According to optPBE-vdW, Pu2Pt intermetallic (Pnma) has a calculated band gap of 0.00 eV. At the r2SCAN level, the ordered Hf0.8Ti0.2N(110) surface (I4/m) (14.9 Å film) shows a calculated band gap of 0.00 eV. At the HSEsol+SOC level, a (101) film of Ca4PtAu intermetallic (about 12 Å thick ({111} on the underlying cubic axes), with Sr for the outermost Ca) shows a calculated band gap of 0.00 eV. At the HSEsol level, a (111) film of Mn3Rh (about 8 Å thick, with Ir for the outermost Mn) shows a calculated band gap of 0.00 eV. According to HISS, ErCo2Si2 (I4/mmm) has a calculated band gap of 0.00 eV. According to r2SCAN, a (001) film of Ba3Sr (about 14 Å thick ({110} on the underlying cubic axes)) has a calculated band gap of 0.00 eV. At the BEEF-vdW level, the yttrium ruthenium germanide YRu2Ge2 (I4/mmm) shows a calculated band gap of 0.00 eV. According to r2SCAN, the (110) surface of Zr4CoGa intermetallic (P4/mcc) (9.2 Å film) has a calculated band gap of 0.00 eV. At the HSE06 level, the (11-20) surface of TlAsF6 (R-3) (11.3 Å film) shows a calculated band gap of 6.67 eV. At the r2SCAN level, the AgAu2InMg2Y3(110) surface (Amm2) (7.7 Å film) shows a calculated band gap of 0.00 eV. According to HSE06, the niobium molybdenum lead silicide Nb3Mo3PbSi (R3) has a calculated band gap of 0.00 eV. According to r2SCAN, the At2Bi3LiO4(110) surface (Amm2) (4.0 Å film) has a calculated band gap of 2.19 eV. According to r2SCAN+SOC, the (100) surface of strontium ruthenium rhodium phosphide SrRuRhP2 (I-4m2) (3.9 Å film) has a calculated band gap of 0.00 eV. According to PBEsol, the yttrium aluminum carbide Y6Al2C (Fm-3m) has a calculated band gap of 0.00 eV. According to HSE06+D3, a sheet of MoSe2Te2W (Cm) (3 layers) has a calculated band gap of 1.47 eV. According to HSE06, the (0001) surface of Nb2W5 intermetallic (R-3m) (12.9 Å film) has a calculated band gap of 0.00 eV.